LAK on r2SCAN geometries predicts that an O atom (bonded to 3 In and 1 Zn at 1.98 to 2.38 Å) in amorphous multicomponent oxide with In, Ga and Zn cations in a mole ratio of 5:1:6 (quenched structure 2, no defects) (remark: such values missed their lab check; a learned potential made the glass) has a ¹⁷O quadrupolar coupling constant C_Q of -1.64 MHz.